First-principles data

1. RhAuCuZn (F-43m, No. 216), neutral Zn-site vacancy (VZn), 32-atom cell: PBEsol density of states within about 0.4 eV of the Fermi level 0.483 states/eV per atom
2. MoNi2Si2 (P4/mbm), Zn substituting for Si, 1 in 12: r²SCAN+SOC (remark: doubtful: it includes the strain energy of another functional's geometry) substitution energy 0.98 eV
3. Hf4SSe6Te (P3m1, No. 156), neutral Hf-site vacancy (VHf) (site 2 of 4), 36-atom cell, from the pure elements: optB88-vdW (remark: doubtful: it includes the strain energy of another functional's geometry) formation energy 7.41 eV
4. Cd6SSe2Te3 (Cm, No. 8), Hg atom occupying a Cd lattice site (HgCd) (site 5 of 6), 1 in 18: PBEsol substitution energy 0.81 eV
5. VNbO4(010) surface (Cmm2, No. 35), 10.0 Å film: HISS work function 6.72 eV
6. L12 Fe3Ga (Pm-3m, No. 221): HSE06 (remark: doubtful: the run may have ended in a false, metastable or unconverged electronic or spin state) density of states within about 0.4 eV of the Fermi level 0.537 states/eV per atom, spin polarisation near the Fermi level -54.00 %
7. CaIrInGa2Al (Pmma, No. 51): r2SCAN lattice constant a 7.795 Å, lattice constant b 4.180 Å, lattice constant c 7.136 Å, density 7.335 g/cm³, mean distance to the nearest neighbour 2.640 Å, shortest distance between two atoms 2.402 Å
8. RbKPtTe2(100) surface (Imm2, No. 44), 4.0 Å film: r2SCAN surface energy 0.52 J/m2
9. Zr8Ni3Au (C222, No. 21): HSE03 density of states within about 0.4 eV of the Fermi level 0.926 states/eV per atom
10. NbPdGe (P-62m, No. 189): AM05 density of states within about 0.4 eV of the Fermi level 0.721 states/eV per atom
11. SrCaO2 (P4/mmm, No. 123), neutral Ca self-interstitial (Ca_i), 32-atom cell: r2SCAN largest shift of a host atom 0.594 Å
12. Ag4CuIn(010) surface (Amm2, No. 38), 8.8 Å film: HSE06 work function 3.93 eV
13. V2TiO5 (Cmcm, No. 63): PBEsol+DMFT largest lasting moment of a d shell in the paramagnet 1.946 μB, largest instantaneous moment of a d shell 2.156 μB
14. Zn2STe (R3m, No. 160), neutral Te-site vacancy (VTe) (site 2 of 2), 32-atom cell, from the pure elements: HSE06 (remark: doubtful: it includes the strain energy of another functional's geometry) formation energy 2.85 eV
15. Nb2Ti3C5 (C2/m, No. 12): PET-OMAD-S (machine-learned potential) volume 10.4 Å³/atom
16. CuRh2O4 (I41/amd, No. 141), Se atom occupying an O lattice site (SeO), 1 in 16: PBEsol density of states within about 0.4 eV of the Fermi level 0.827 states/eV per atom, net spin moment of the cell 0.000 μB, largest spin moment on one atom 0.000 μB
17. MoPd12(001) surface (Im-3, No. 204), 7.3 Å film: r²SCAN+SOC (remark: doubtful: it includes the strain energy of another functional's geometry) surface energy 1.81 J/m2
18. trigonal lithium hexafluorozirconate(10-11) surface, 9.5 Å film: LDA calculated smallest direct gap 6.210 eV
19. Pb4SSeTe2 (Cm), (010) surface, 8.8 Å film: HSE06 ionization potential 4.95 eV
20. Ni2AsPO8 (Imm2, No. 44): PBEsol formation energy -1.27 eV/atom
21. HfZr5P6 (C2/m, No. 12): vdW-DF2 density of states within about 0.4 eV of the Fermi level 0.527 states/eV per atom
22. MgCuSb(10-10) surface (P63mc, No. 186), 15.0 Å film: HSE06 density of states within about 0.2 eV of the Fermi level 0.114 states/eV per atom
23. CuCoNiO4 (Imma, No. 74), Cl atom occupying an O lattice site (ClO) (next to 1 Co, 1 Cu and 2 Ni), 1 in 16: r²SCAN+rVV10 net spin moment of the cell 1 μB
24. CuAl2Se4 (P-42m, No. 111), P atom occupying a Se lattice site (PSe), 1 in 16: PET-OMat-S (machine-learned potential) substitution energy 1.20 eV